Simulation summary

scalar-relativistic r2SCAN predicts that an isolated pair of neutral Mo and Xe atoms (lowest electronic state found) has a HOMO level at 0.35 Å separation of -5.01 eV, a HOMO level at 0.4 Å separation of -3.73 eV, a HOMO level at 0.45 Å separation of -4.65 eV, a HOMO level at 0.5 Å separation of -3.74 eV, a HOMO level at 0.6 Å separation of -4.00 eV and a HOMO level at 0.7 Å separation of -2.91 eV.
scalar-relativistic r2SCAN predicts that an isolated neutral S–Zn atom pair (lowest electronic state found) has a HOMO level at 1.1 Å separation of -7.53 eV, a HOMO level at 1.2 Å separation of -7.22 eV, a HOMO level at 1.3 Å separation of -6.96 eV, a HOMO level at 1.4 Å separation of -6.73 eV, a HOMO level at 1.5 Å separation of -6.54 eV and a HOMO level at 1.6 Å separation of -6.36 eV.
scalar-relativistic r2SCAN predicts that an isolated pair of neutral I and Ir atoms (lowest electronic state found) has a HOMO level at 1.5 Å separation of -5.25 eV, a HOMO level at 1.6 Å separation of -5.27 eV, a HOMO level at 1.8 Å separation of -5.10 eV, a HOMO level at 2 Å separation of -4.82 eV and a HOMO level at 2.2 Å separation of -5.12 eV.
scalar-relativistic r2SCAN predicts that an isolated neutral P–K atom pair (lowest electronic state found) has a HOMO level at 0.15 Å separation of -3.82 eV, a HOMO level at 0.2 Å separation of -3.33 eV, a HOMO level at 0.25 Å separation of -3.23 eV, a HOMO level at 0.3 Å separation of -3.11 eV, a HOMO level at 0.35 Å separation of -6.45 eV and a HOMO level at 0.4 Å separation of -7.97 eV.
scalar-relativistic r2SCAN gives an isolated neutral V–Cd atom pair (lowest electronic state found) a HOMO level at 0.25 Å separation of -1.58 eV, a HOMO level at 0.3 Å separation of -3.12 eV, a HOMO level at 0.35 Å separation of -4.35 eV, a HOMO level at 0.4 Å separation of -4.60 eV, a HOMO level at 0.45 Å separation of -4.34 eV and a HOMO level at 0.5 Å separation of -4.01 eV.
scalar-relativistic r2SCAN predicts that an isolated neutral Ar–Tc atom pair (lowest electronic state found) has a HOMO level at 2 Å separation of -3.69 eV, a HOMO level at 2.2 Å separation of -3.72 eV, a HOMO level at 2.4 Å separation of -3.53 eV, a HOMO level at 2.6 Å separation of -3.45 eV, a HOMO level at 2.8 Å separation of -3.44 eV and a HOMO level at 3 Å separation of -3.46 eV.
scalar-relativistic r2SCAN gives an isolated neutral H–Re atom pair (lowest electronic state found) a HOMO level at 0.7 Å separation of -5.09 eV, a HOMO level at 0.8 Å separation of -4.96 eV, a HOMO level at 0.9 Å separation of -4.84 eV, a HOMO level at 1 Å separation of -4.74 eV, a HOMO level at 1.1 Å separation of -4.66 eV and a HOMO level at 1.2 Å separation of -4.60 eV.
scalar-relativistic r2SCAN predicts that an isolated neutral Cs–Lu atom pair (lowest electronic state found) has a HOMO level at 1.5 Å separation of -3.00 eV, a HOMO level at 1.6 Å separation of -2.65 eV, a HOMO level at 1.8 Å separation of -2.69 eV, a HOMO level at 2 Å separation of -2.60 eV, a HOMO level at 2.2 Å separation of -2.54 eV and a HOMO level at 2.4 Å separation of -2.56 eV.
scalar-relativistic r2SCAN gives an isolated neutral N–Tc atom pair (lowest electronic state found) a HOMO level at 0.15 Å separation of -3.68 eV, a HOMO level at 0.2 Å separation of -3.07 eV, a HOMO level at 0.25 Å separation of -5.54 eV, a HOMO level at 0.3 Å separation of -5.32 eV, a HOMO level at 0.35 Å separation of -4.94 eV and a HOMO level at 0.4 Å separation of -4.60 eV.
scalar-relativistic r2SCAN gives an isolated neutral Br–Rh atom pair (lowest electronic state found) a HOMO level at 0.9 Å separation of -5.95 eV, a HOMO level at 1 Å separation of -5.16 eV, a HOMO level at 1.1 Å separation of -4.75 eV, a HOMO level at 1.2 Å separation of -5.19 eV, a HOMO level at 1.3 Å separation of -5.40 eV and a HOMO level at 1.4 Å separation of -5.48 eV.
scalar-relativistic r2SCAN predicts that an isolated neutral Ar–Cd atom pair (lowest electronic state found) has a HOMO level at 2.2 Å separation of -4.72 eV, a HOMO level at 2.4 Å separation of -4.99 eV, a HOMO level at 2.6 Å separation of -5.22 eV, a HOMO level at 2.8 Å separation of -5.40 eV, a HOMO level at 3 Å separation of -5.54 eV and a HOMO level at 3.25 Å separation of -5.66 eV.
scalar-relativistic r2SCAN predicts that an isolated neutral Ar–Ga atom pair (lowest electronic state found) has a HOMO level at 0.5 Å separation of -2.44 eV, a HOMO level at 0.6 Å separation of -3.06 eV, a HOMO level at 0.7 Å separation of -2.52 eV, a HOMO level at 0.8 Å separation of -2.43 eV, a HOMO level at 0.9 Å separation of -2.43 eV and a HOMO level at 1 Å separation of -2.45 eV.
scalar-relativistic r2SCAN gives an isolated neutral Be–Nb atom pair (lowest electronic state found) a HOMO level at 0.8 Å separation of -3.69 eV, a HOMO level at 0.9 Å separation of -3.76 eV, a HOMO level at 1 Å separation of -3.89 eV, a HOMO level at 1.1 Å separation of -4.05 eV, a HOMO level at 1.2 Å separation of -4.24 eV and a HOMO level at 1.3 Å separation of -4.44 eV.
scalar-relativistic r2SCAN gives an isolated neutral Fe–Co atom pair (lowest electronic state found) a HOMO level at 0.6 Å separation of -4.73 eV, a HOMO level at 0.7 Å separation of -4.31 eV, a HOMO level at 0.8 Å separation of -3.65 eV, a HOMO level at 0.9 Å separation of -3.53 eV, a HOMO level at 1 Å separation of -3.68 eV and a HOMO level at 1.1 Å separation of -3.76 eV.
scalar-relativistic r2SCAN predicts that an isolated neutral Ag–Te atom pair (lowest electronic state found) has a HOMO level at 2.4 Å separation of -5.01 eV.
scalar-relativistic r2SCAN gives an isolated neutral F–K atom pair (lowest electronic state found) a HOMO level at 0.9 Å separation of -2.86 eV, a HOMO level at 1 Å separation of -2.79 eV, a HOMO level at 1.1 Å separation of -2.73 eV, a HOMO level at 1.2 Å separation of -2.83 eV, a HOMO level at 1.3 Å separation of -3.36 eV and a HOMO level at 1.4 Å separation of -4.11 eV.